{"compound": "gaseous RhCl3⁺", "system": "quartet, cation of: rhodium trichloride", "method": "ωB97X-D3(BJ)", "remark": "a ground state's spin is unsure", "zero-point energy [eV]": 0.107}
{"compound": "gaseous BOI", "system": "name: iodooxoboron", "method": "ωB97X-D3(BJ)", "zero-point energy [eV]": 0.199}
{"compound": "gaseous CaI⁺", "system": "singlet, cation of: calcium monoiodide", "method": "ωB97X-D3(BJ)", "zero-point energy [eV]": 0.021, "harmonic wavenumber [cm-1]": 337}
{"compound": "gaseous CHF2CH2", "system": "name: 2,2-difluoroethyl radical", "method": "ωB97X-D3(BJ)", "zero-point energy [eV]": 1.253, "lowest harmonic wavenumber [cm-1]": 125, "highest harmonic wavenumber [cm-1]": 3309}
{"compound": "gaseous Ni(NH2)⁻", "system": "triplet, anion of: amidonickel", "method": "ωB97X-D3(BJ)", "remark": "a ground state's spin is unsure", "zero-point energy [eV]": 0.614}
{"compound": "gaseous TiCp(OMe)2", "system": "name: (cyclopentadienyl)dimethoxotitanium", "method": "ωB97X-D3(BJ)", "zero-point energy [eV]": 4.593}
{"compound": "gaseous ZnEt2(AsH3)", "system": "name: (arsine)diethylzinc", "method": "ωB97X-D3(BJ)", "zero-point energy [eV]": 4.168}
{"compound": "gaseous Cu(OAc)2", "system": "name: bis(acetato)copper", "method": "ωB97X-D3(BJ)", "zero-point energy [eV]": 2.816}
{"compound": "gaseous ZrBr⁺", "system": "triplet, cation of: zirconium monobromide", "method": "ωB97X-D3(BJ)", "zero-point energy [eV]": 0.021, "harmonic wavenumber [cm-1]": 344}
{"compound": "gaseous Ru(PhEt)(cod)⁺", "system": "doublet, cation of: (1,5-cyclooctadiene)(ethylbenzene)ruthenium", "method": "ωB97X-D3(BJ)", "zero-point energy [eV]": 9.425}
{"compound": "gaseous PCl3⁺", "system": "doublet, cation of: phosphorus trichloride", "method": "ωB97X-D3(BJ)", "zero-point energy [eV]": 0.158}
{"compound": "gaseous SbCl2(NCO)", "system": "name: dichloro(isocyanato)antimony", "method": "ωB97X-D3(BJ)", "zero-point energy [eV]": 0.431, "lowest harmonic wavenumber [cm-1]": 21, "highest harmonic wavenumber [cm-1]": 2321}
{"compound": "gaseous PCl2(NEtMe)", "system": "name: dichloro(ethylmethylamino)phosphine", "method": "ωB97X-D3(BJ)", "zero-point energy [eV]": 3.159}
{"compound": "gaseous RhCl(PF3)⁺", "system": "doublet, cation of: chloro(trifluorophosphine)rhodium", "method": "ωB97X-D3(BJ)", "zero-point energy [eV]": 0.345, "lowest harmonic wavenumber [cm-1]": 59, "highest harmonic wavenumber [cm-1]": 1055}
{"compound": "gaseous TiF4(NMe3)⁺", "system": "doublet, in loosely held pieces, cation of: tetrafluoro(trimethylamine)titanium", "method": "ωB97X-D3(BJ)", "zero-point energy [eV]": 3.541}
{"compound": "gaseous IrOF2", "system": "name: difluorooxoiridium", "method": "ωB97X-D3(BJ)", "zero-point energy [eV]": 0.188}
{"compound": "gaseous Hf(OH)4⁺", "system": "doublet, cation of: tetrahydroxohafnium", "method": "ωB97X-D3(BJ)", "zero-point energy [eV]": 1.396}
{"compound": "gaseous FeCpH(CO)2", "system": "name: dicarbonyl(cyclopentadienyl)hydridoiron", "method": "ωB97X-D3(BJ)", "zero-point energy [eV]": 3.043}
{"compound": "gaseous GaCl(NH2)⁻", "system": "singlet, anion of: amidochlorogallium", "method": "ωB97X-D3(BJ)", "zero-point energy [eV]": 0.668, "lowest harmonic wavenumber [cm-1]": 72, "highest harmonic wavenumber [cm-1]": 3668}
{"compound": "gaseous AsH2(CF3)⁻", "system": "doublet, anion of: (trifluoromethyl)arsine", "method": "ωB97X-D3(BJ)", "remark": "the ion is at best metastable", "zero-point energy [eV]": 0.695, "lowest harmonic wavenumber [cm-1]": 54, "highest harmonic wavenumber [cm-1]": 2214}
{"compound": "gaseous SnMe3(Me-amd)⁻", "system": "doublet, rearranged, anion of: (N,N'-dimethylacetamidinato)trimethyltin", "method": "ωB97X-D3(BJ)", "remark": "the ion is at best metastable", "zero-point energy [eV]": 6.451}
{"compound": "gaseous SiHF3⁻", "system": "doublet, anion of: trifluorosilane", "method": "ωB97X-D3(BJ)", "remark": "the ion is at best metastable", "zero-point energy [eV]": 0.412, "lowest harmonic wavenumber [cm-1]": 242, "highest harmonic wavenumber [cm-1]": 2065}
{"compound": "gaseous WCl5(OEt)⁺", "system": "doublet, cation of: pentachloro(ethoxo)tungsten", "method": "ωB97X-D3(BJ)", "remark": "the ion is at best metastable", "zero-point energy [eV]": 2.135}
{"compound": "gaseous Ti(OH)3⁺", "system": "singlet, cation of: trihydroxotitanium", "method": "ωB97X-D3(BJ)", "zero-point energy [eV]": 1.075, "lowest harmonic wavenumber [cm-1]": 91, "highest harmonic wavenumber [cm-1]": 3864}